First-principles data

Li4OsH6 (R-3c) by r2SCAN meta-GGA -> stiffness coefficient c11 65.5 GPa, stiffness coefficient c12 4.5 GPa, stiffness coefficient c13 -11.5 GPa, stiffness coefficient c33 74.1 GPa, stiffness coefficient c44 14.1 GPa, stiffness coefficient c14 -4.9 GPa
C16H18N2O (P-1) by r2SCAN+rVV10 -> stiffness coefficient c11 18.5 GPa, stiffness coefficient c12 6.0 GPa, stiffness coefficient c13 6.6 GPa, stiffness coefficient c22 21.6 GPa, stiffness coefficient c23 6.4 GPa, stiffness coefficient c33 17.5 GPa
Ba2Sb (I4/mmm) by r2SCAN+rVV10 -> stiffness coefficient c11 47.1 GPa, stiffness coefficient c12 8.7 GPa, stiffness coefficient c13 16.2 GPa, stiffness coefficient c33 69.1 GPa, stiffness coefficient c44 12.7 GPa, stiffness coefficient c66 19.9 GPa
rubidium germanium bromide (R3m) by r2SCAN+rVV10 -> stiffness coefficient c11 30.6 GPa, stiffness coefficient c12 8.7 GPa, stiffness coefficient c13 9.8 GPa, stiffness coefficient c33 16.1 GPa, stiffness coefficient c44 12.6 GPa, stiffness coefficient c14 5.1 GPa
Ta2PdSe4S2 (C2/m) by r2SCAN+rVV10 -> stiffness coefficient c44 17.1 GPa, stiffness coefficient c55 17.9 GPa, stiffness coefficient c66 9.7 GPa, stiffness coefficient c15 2.2 GPa, stiffness coefficient c25 3.7 GPa, stiffness coefficient c35 22.4 GPa
PbAlIO6 (P312) by r2SCAN meta-GGA -> stiffness coefficient c11 240 GPa, stiffness coefficient c12 99.9 GPa, stiffness coefficient c13 62.2 GPa, stiffness coefficient c33 133 GPa, stiffness coefficient c44 43.9 GPa, stiffness coefficient c15 -18.2 GPa
SrPdCuIn (R3m) by r2SCAN meta-GGA -> stiffness coefficient c11 120 GPa, stiffness coefficient c12 63.1 GPa, stiffness coefficient c13 19.6 GPa, stiffness coefficient c33 68.3 GPa, stiffness coefficient c44 13.6 GPa, stiffness coefficient c14 -1.3 GPa
MgPt4In3 (I4/mmm) by r2SCAN meta-GGA -> stiffness coefficient c11 231 GPa, stiffness coefficient c12 101 GPa, stiffness coefficient c13 119 GPa, stiffness coefficient c33 265 GPa, stiffness coefficient c44 56.8 GPa, stiffness coefficient c66 6.9 GPa
Y6Ag5Al (Cmmm) by r2SCAN meta-GGA -> stiffness coefficient c44 35.4 GPa, stiffness coefficient c55 38.7 GPa, stiffness coefficient c66 23.4 GPa
Sc4MgIr5 (P4/mmm) by r2SCAN meta-GGA -> stiffness coefficient c11 280 GPa, stiffness coefficient c12 123 GPa, stiffness coefficient c13 122 GPa, stiffness coefficient c33 283 GPa, stiffness coefficient c44 91.3 GPa, stiffness coefficient c66 96.7 GPa
Ba3Si2B6O16 (P-1) by r2SCAN meta-GGA -> stiffness coefficient c11 216 GPa, stiffness coefficient c12 46.8 GPa, stiffness coefficient c13 47.6 GPa, stiffness coefficient c22 123 GPa, stiffness coefficient c23 49.9 GPa, stiffness coefficient c33 173 GPa
Hf3Ti2In4 (C2/m) by r2SCAN meta-GGA -> stiffness coefficient c46 -10.1 GPa
lithium tellurite (C2/c) by r2SCAN+rVV10 -> stiffness coefficient c46 -2.9 GPa
La3Al4Ge2 (C2/m) by r2SCAN meta-GGA -> stiffness coefficient c46 -0.5 GPa
La2CoF8 (C2/m) by r2SCAN+U -> stiffness coefficient c46 11.4 GPa
Zr4TaC4 (I4/m) by r2SCAN meta-GGA -> stiffness coefficient c11 403 GPa, stiffness coefficient c12 88.0 GPa, stiffness coefficient c13 121 GPa, stiffness coefficient c33 359 GPa, stiffness coefficient c44 108 GPa, stiffness coefficient c66 156 GPa